At the DFT-LDA level, RbICl(100) (P-1) (t_film = 4.6 Å) (remark: doubtful: it includes the strain energy of another functional's geometry) shows a surface energy of 0.18 J/m2.